Simulation summary

At the DFT (r2SCAN) level, Ag2Cu5 [R-3m] shows a V/N of 13.3 Å³/atom. According to DFT (PBEsol), the (311) surface of IrSn2 [Fm-3m] (d_slab = 7.7 Å) has an electron work function of 4.60 eV. At the HISS level, ordered In0.8Al0.2P0.6As0.4 [Imm2] shows a theoretical largest gap near EF of 1.715 eV and a theoretical E_gap (HOMO-LUMO) of 1.715 eV. At the r2SCAN0 level, IrPTe [Pbca] shows a theoretical largest gap near EF of 2.345 eV and a theoretical E_gap (HOMO-LUMO) of 2.345 eV. According to hybrid DFT (HSE06), the (001) surface of CaMgGe [Pnma] (4.1 Å film) has an E_vac − E_CBM of 2.12 eV. According to DFT (r2SCAN), a neutral rubidium monovacancy in ordered Cs0.5Rb0.5CdP [P-3m1] (24-site supercell) has an average outward displacement of the defect's nearest neighbors of -0.001 angstrom and a greatest distance moved by any host atom of 0.101 angstrom. At the DFT (r2SCAN) level, the (110) surface of CaLa4Zn5 [P4/mmm] (5.2 Å film) shows a mean nearest-neighbour (NN) spacing of 3.034 angstrom, a height difference between the highest and lowest nuclei in the film of 2.980 angstrom and a smallest interatomic separation of 3.017 angstrom. According to hybrid DFT (HSE06), the (001) surface of LaSbO4 [C2/c] (4.1 Å film) has a theoretical Eg (direct) of 3.773 eV. At the DFT (PBEsol) level, YLuCu2C2 [Fmmm] shows a theoretical band-gap energy of 0.00 eV. According to DFT (PBEsol), a substitutional boron impurity at the phosphorus site in MgNiP [P6_3/mmc] (on 1 of 8 sublattice sites) (remark: doubtful) has a substitutional energy of 2.02 eV. According to rev-vdW-DF2, ordered AuAsSe0.5S0.5 [Pc] has a heat of formation of -0.08 eV atom⁻¹. At the SevenNet-0 (machine-learned potential) level, HfGaAlTl [F222] shows a V/N of 19.6 Å³/atom. According to DFT (r2SCAN), La3In2Ga [P-3m1] has a cell length a of 5.506 angstrom, a lattice parameter c of 6.773 angstrom, a volumetric mass density of 6.686 g cm⁻³, a mean nearest-neighbour (NN) spacing of 3.342 angstrom and a smallest interatomic separation of 3.338 angstrom. At the DFT (r2SCAN) level, germanium (Ge) shows a cell length a of 5.674 angstrom. Experimentally, it has a = 5.658 Å (diamond, table headed low temperature). According to DFT (PBEsol), B4PAs2Sb [R3m] has a V/N of 14.1 Å³/atom. According to hybrid DFT (HSE06), ZrMnGe [I4/mmm] has a density of electronic states g(E) within roughly 0.2 eV on either side of the Fermi level of 0.332 states/eV per atom, a spin polarisation of the electronic states near the Fermi level of -25.41 % and a maximum site-projected spin moment of 4.117 μB. At the hybrid DFT (HSE06) level, the (010) surface of ordered In0.4Ga0.6P0.8As0.2 [Cm] (d_slab = 6.0 Å) shows a mean nearest-neighbour (NN) spacing of 2.398 angstrom, a height difference between the highest and lowest nuclei in the film of 4.695 angstrom and a smallest interatomic separation of 2.323 angstrom. According to hybrid DFT (HSE06), the (110) surface of Pt4AuCu [P4/mmm] (d_slab = 5.9 Å) has an electron work function of 5.33 eV. According to DFT (PBEsol), the (100) surface of LaAuZn2Ge [I4mm] (d_slab = 6.3 Å) has a density of electronic states g(E) within roughly 0.2 eV on either side of the Fermi level of 0.545 states/eV per atom. At the DFT (r2SCAN) level, CoPt2Ni2 [I4mm] shows a cell length a of 2.681 angstrom and a lattice parameter c of 17.66 angstrom. At the DFT (LDA) level, Cd6TeS4Se [Cm] (remark: doubtful: it includes the strain energy of another functional's geometry) shows a heat of formation of -0.57 eV atom⁻¹. According to BEEF-vdW, a neutral magnesium monovacancy in ordered CaMg1.5Zn0.5 [R-3m] (24-atom host supercell, chemical potentials taken from the elemental phases) (remark: doubtful: it includes the strain energy of another functional's geometry) has a formation energy E_f of 0.88 eV. At the DFT (r2SCAN) level, the (001) surface of NaCuF3 [Pnma] (5.4 Å film) (remark: doubtful: two programs disagree under PBEsol) shows a magnetic moment per atom of 0.20 μB per atom. According to DFT (PBEsol), NaHS [R3m] has a heat of formation of -0.71 eV atom⁻¹. As measured, NaHS (trigonal, R-3m) has a formation enthalpy of -236 kJ/mol (298 K). According to r2SCAN+D3(BJ), a substitutional bismuth impurity at the antimony site (site 2 of 3) in Sb3Te2S [P-3m1] (on 1 of 18 sublattice sites) has a cell length a of 4.181 angstrom, a lattice parameter c of 24.01 angstrom, an average nearest-neighbor distance at the 6-coordinate dopant site of 2.988 angstrom and a change in average atomic volume of 0.418 %. At the DFT (r2SCAN) level, a substitutional magnesium impurity at the lithium site in LiBeSb [Cmc2_1] (on 1 of 8 sublattice sites) shows a cell length a of 4.190 angstrom, a cell length b of 7.325 angstrom, a lattice parameter c of 6.754 angstrom, an average nearest-neighbor distance at the 14-coordinate dopant site of 3.051 angstrom and a change in average atomic volume of 2.060 %. At the DFT (PBEsol) level, cobalt (Co) [P6/mmm] shows a cell length a of 3.897 angstrom, a lattice parameter c of 2.398 angstrom, a volumetric mass density of 9.311 g cm⁻³, a mean nearest-neighbour (NN) spacing of 2.299 angstrom and a smallest interatomic separation of 2.250 angstrom. In experiments on Co (α, hexagonal, P63/mmc), the density is 8.85 g/cm³ (293 K). According to MACE-MPA-0 (machine-learned potential), SrLaPt2P2 [P-3m1] has a VRH shear modulus G of 41.57 GPa, a VRH-averaged elastic modulus E of 109.3 GPa, an elastic tensor component C11 of 178.4 GPa, an elastic tensor component C12 of 93.23 GPa, an elastic tensor component C13 of 54.78 GPa and an elastic tensor component C33 of 139.9 GPa. At the HSE06+D3(BJ) level, 1T-platinum disulfide shows a VRH shear modulus G of 54.26 GPa, a VRH-averaged elastic modulus E of 127.9 GPa, an elastic tensor component C11 of 266.3 GPa, an elastic tensor component C12 of 72.81 GPa, an elastic tensor component C13 of 36.12 GPa and an elastic tensor component C33 of 37.20 GPa. According to MACE-MPA-0 (machine-learned potential), the (100) surface of LaZn4 [Cmcm] (d_slab = 12.5 Å) has a γ_surf of 1.02 J m⁻². At the DFT (r2SCAN) level, dimanganese boride (Mn2B) [I4/mcm] shows a density of electronic states g(E) within roughly 0.2 eV on either side of the Fermi level of 0.790 states/eV per atom. At the DFT (PBEsol) level, a neutral gold monovacancy (11-fold site) in Ni2AuIn2 [P3m1] (30-atom host supercell, chemical potentials taken from the elemental phases) shows a formation energy E_f of 1.78 eV.